We ran hybrid DFT (HSE06) on Hf0.5Zr0.5O2 in the polar orthorhombic (Pca2₁) phase with anion-site C (1.56%) and compensating vacancies on 1.56% of the O sites (stress-free, one quasi-random Hf16Zr16CO62 cell) (remark: not checked against measurements) and found that its lattice constant a is 5.236 Å, its lattice constant b is 5.064 Å and its lattice constant c is 5.091 Å.

We ran DFT-PBEsol on a single F adatom on Hf(0001) (remark: not checked against measurements) and found that its adsorption energy from the free atom (negative if bound) is -6.750 eV.

We ran DD-PBE0 on HSE06 geometries on Al on Zr's site next to Ga on Zr's site in monoclinic ZrO2 in P21/c (charge -1, spin 1/2, about C1 symmetry, nucleus: Zr with 7 O at 2.05 to 2.28 Å, 3.44 Å from the atom with the most spin) (remark: this charge is never the stable one; the isotropic part is numerically unsure by about 3 MHz; the isotropic part lacks core polarization) and found that its isotropic ⁹¹Zr hyperfine coupling a is 2.22 MHz.

We ran hybrid DFT (HSE06) on H at an O vacancy near the interface of SiO2 with the polar faces of 4H-SiC (3.1 Å into the amorphous SiO2 from interface 1, the Si face, (0001), of 4H-SiC against SiO2) (remark: one site in one model; not checked against measurements) and found that its binding energy (positive if bound) relative to interstitial H 4.1 Å into the amorphous SiO2 (Fermi level at the VBM of 4H-SiC) is 0.26 eV and its binding energy (positive if bound) relative to interstitial H 4.1 Å into the amorphous SiO2 (Fermi level at mid-gap of 4H-SiC) is 1.52 eV.

When the band of the twist of NH2 bonded to Hf and Si (mixed with the wag of NH2 bonded to Hf and Si; the higher in wavenumber of 2 such; one mode per cell) at the reacting site after the step N-HfCl2(NH2)* + NH3 → N-HfCl(NH2)2* + HCl (earlier: HfCl4 binds at N-H and loses Cl as HCl, then NH3 replaces the grafted group's Cl with NH2, releasing HCl) on β-Si3N4(0001) with 6.0 NH2 and 6.0 NH per nm² (1.5 nm² cell) is calculated with DFT-PBEsol (remark: not checked against measurements; the product may have lower forms), the infrared intensity (per cell, field normal to the surface) is 15 km/mol.

We ran DFT-PBEsol on Ga-doped antipolar orthorhombic Pbca Hf0.25Zr0.75O2 with 6.25% Ga on the cation sites and 1.56% charge-compensating O vacancies on the O sites (stress-free, one quasi-random Zr23Hf7Ga2O63 cell) (remark: not checked against measurements) and found that its calculated band gap (counting any defect levels) is 3.60 eV.

When the aqueous equilibrium [ScCl(H2O)5]²⁺ + Cl⁻ ⇌ [ScCl2(H2O)5]⁺ is calculated with DLPNO-CCSD(T)/CBS//B3LYP-D4 plus ωB97M-V/SMD solvation with no outer waters (remark: the same calculation in ωB97M-V/SMD missed its lab check; the method's mean absolute error on like measurements is 9.5 log units), the log10 of the binding constant at 25 °C is 6.0.

We ran HSE06 on r2SCAN geometries on an H atom (of a hydroxyl; nearest O at 0.983 and 1.87 Å; its O has Ga at 1.87 Å (which has 4 O), In at 2.17 Å (6 O)) at interstitial H (charge +1; as a hydroxyl; nearest metals Ga at 2.3 Å, In at 2.6 Å, In at 2.8 Å, Ga at 3.1 Å and In at 3.2 Å) in amorphous In-Ga-Zn-O (In:Ga:Zn = 2:1:1) (remark: such values missed their lab check, which had only other elements; a learned potential made the glass; includes a lasting rearrangement of the glass) and found that its quadrupole coupling C_Q of ²H is 0.243 MHz and its field-gradient asymmetry η is 0.09.

When a H atom occupying a P lattice site in ordered In0.25Al0.75P in P-43m (an ordered alloy) is calculated with DD-RSH-CAM, the distance from the H atom to its nearest neighbour, Al (charge +2) is 1.76 Å, the displacement of the H atom from the lattice site (charge +2) is 0.89 Å, the distance from the H atom to its nearest neighbour, Al (charge 0) is 1.83 Å, the displacement of the H atom from the lattice site (charge 0) is 1.31 Å, the distance from the H atom to its nearest neighbour, Al (charge -1) is 1.70 Å and the displacement of the H atom from the lattice site (charge -1) is 1.25 Å.

We ran DFT (r2SCAN) on an In atom (bonded to 5 O; 2.86 Å from the defect) at interstitial H (charge +1; as a hydroxyl; nearest metals Ga at 2.2 Å, Ga at 2.4 Å, Ga at 2.5 Å, In at 2.9 Å and Ga at 3.3 Å) in amorphous InGaO_x (In/Ga = 1/2) (remark: not checked against measurements; a learned potential made the glass; without the cell's charged background, about 0.2 eV higher per unit of positive charge; with the core hole its sign may differ) and found that its initial-state In 1s binding-energy shift (relative to its element's mean in the defect-free film) is 0.13 eV and its initial-state In 1s binding-energy shift (relative to the same atom without the defect) is 0.14 eV.

We ran DFT-PBEsol on V_W-mediated Ta_W diffusion in body-centered cubic tungsten (path: the lowest for long-range travel) (remark: this method missed its lab check) and found that its migration volume (positive if pressure raises the barrier) is 0.7 Å³, its slope of the migration barrier with tensile biaxial strain in the (110) plane (minimum over orientations) is -76 meV/%, its slope of the migration barrier with tensile biaxial strain in the (110) plane (maximum over orientations) is 49 meV/%, its slope of the migration barrier with tensile strain under uniaxial stress along [100] (minimum over orientations) is -8 meV/% and its slope of the migration barrier with tensile strain under uniaxial stress along [100] (maximum over orientations) is -3 meV/%.

We ran DFT (r2SCAN) on Mg on Si's site next to Ti on Si's site in 4H-SiC in P63mc (4H polytype, charge -2, C1 symmetry, local vibrational mode: the 4th highest of 5, mostly of atoms other than the defect's Mg, in a phonon gap) (remark: its lab check passed, but had no case like this) and found that its harmonic wavenumber is 699 cm-1 and its harmonic wavenumber (²⁶Mg in place of ²⁴Mg at the defect's Mg) is 697 cm-1.